SbTe [P-3m1], Re_Sb center (site 2 of 3), 1/18 substitution / rev-vdW-DF2 (remark: doubtful) / total magnetic moment per cell: 0.341 μ_B / maximum local spin moment: 0.157 μ_B
chalcopyrite CdSiP2 / LDA / theoretical largest spacing between adjacent energy levels near the Fermi level: 1.266 eV / theoretical E_gap (HOMO-LUMO): 1.266 eV; vs measured: band gap = 2.2 eV (chalcopyrite, 0 K)
Sn2AuPdSr [P4/nmm], (100) slab, 4.7-Å-thick slab / HSE06 (remark: doubtful: it includes the strain energy of another functional's geometry) / E_surf: 0.74 J/m^2
MoZn3 [Pm-3m] / r²SCAN+SOC / density of states within about 0.4 eV of the Fermi energy: 0.232 states/eV per atom
Sn3InNi2 [Pn-3m] / r2SCAN (remark: doubtful) / enthalpy of mixing ΔH_mix from the Fm-3m end members NiSn2 and NiIn2: -33.45 meV atom⁻¹
Zr3Ti2N5 [I4/mmm], neutral Zr-on-Ti antisite, 50-atom cell / HISS / density of states within about 0.4 eV of the Fermi energy: 0.322 states/eV per atom
Ni2B [Pnma], (001) slab, 9.3-Å-thick slab / r2SCAN / density of states within about 0.2 eV of the Fermi energy: 0.545 states/eV per atom
Ni4PdMn [F-43m], N_i (q = 0) center, 24-atom simulation cell / r2SCAN / density of states within about 0.4 eV of the Fermi energy: 0.981 states/eV per atom / spin polarization near the Fermi level: -53.43 % / maximum local spin moment: 4.069 μ_B
GaRh2BaAs [I4mm] / PBEsol / volume per atom: 20.4 Å³/atom
AlGa3Ag4Ba2 [C222] / PBEsol / density of states within about 0.4 eV of the Fermi energy: 0.599 states/eV per atom
Cu4Rh3 [I4/mmm] / SevenNet-0 (machine-learned potential) / bulk modulus B: 175 GPa
wolframite-type TaGaO4 / SOGGA (remark: doubtful) / hole eff. mass (directional harmonic avg.): 2.075 m₀
SnNi5As2, thin film exposing the (001) face, around 11 Å in thickness, indices relative to the ordered structure's axes / MS1 / work function: 4.96 eV
Co2Fe2Mn3 [R-3m], (11-20) slab, 6.1-Å-thick slab / PBEsol (remark: doubtful) / mean nearest-neighbour distance: 2.369 Å / slab thickness d between the centres of the outermost atoms: 4.904 Å / smallest interatomic separation: 2.330 Å
TlKO [C2/m] / PBEsol / formation energy per atom: -0.99 eV atom⁻¹
ZnMn2C [R-3m], (11-20) slab, 5.6-Å-thick slab / PBEsol / E_surf: 2.39 J/m^2
Ta3HfC4 [Cmmm], Ta_Hf (q = 0) center, 32-atom simulation cell / HSE06 / density of states within about 0.4 eV of the Fermi energy: 0.255 states/eV per atom
K2SCl6 [Fm-3m] / r2SCAN / formation energy per atom: -1.15 eV atom⁻¹
SiTe2 [C2/c] / r²SCAN+D3(BJ) / theoretical band-gap energy: 0.41 eV
RhTeBr [P21/m], 2D slab, 1 layer thick / HSE06+D3 / theoretical band-gap energy: 1.28 eV
MgZr3 [R-3m], (11-20) surface, 12.7 Å film / optPBE-vdW / work function: 3.51 eV
Sb6S4Te5 [Cm], 2D slab, 1 layer thick / r²SCAN+D3(BJ) (remark: doubtful) / conduction band minimum below the vacuum level: 4.30 eV
Al3CuRu2 [P4/mmm], (110) slab, 8.6-Å-thick slab / r²SCAN+SOC (remark: doubtful: it includes the strain energy of another functional's geometry) / E_surf: 2.05 J/m^2
Pd3MgP [P21/m], (010) slab, 3.9-Å-thick slab / PET-MAD-S 1.6 (machine-learned potential) / E_surf: 1.05 J/m^2
Sr3SSe2 [Immm], (010) surface, 9.2 Å film / WC / E_surf: 0.46 J/m^2
Al3PAs2 [Cmc21], (010) slab, 10.3-Å-thick slab / HSE06 / conduction band minimum below the vacuum level: 3.62 eV
Ni4YAs2 [P42/mnm], V_Y (q = 0) center, 28-atom supercell, referenced to the pure elements / HSE06 (remark: doubtful: it includes the strain energy of another functional's geometry) / defect formation energy: 4.11 eV
AlZr3C [Cmcm], C_i (q = 0) center, 30-atom supercell, referenced to the pure elements / MACE-MPA-0 (machine-learned potential) / defect formation energy: 0.05 eV
GeCSi6 [Cmm2] / PBEsol (remark: doubtful: the cell and its end members may not have kept one structure) / enthalpy of mixing ΔH_mix from the Cmme end members GeSi3 and CSi3: -83.09 meV atom⁻¹
Au7Ni [Fm-3m], In_Au center (next to 10 Au and 2 Ni), 1/28 substitution / PBEsol / density of states within about 0.4 eV of the Fermi energy: 0.436 states/eV per atom
LaIrAl3 [I4mm], (100) surface, 8.6 Å film / PBEsol / E_surf: 1.43 J/m^2
NiPdCaP2 [I-4m2], (100) slab, 8.0-Å-thick slab / LDA (remark: doubtful: it includes the strain energy of another functional's geometry) / E_surf: 1.27 J/m^2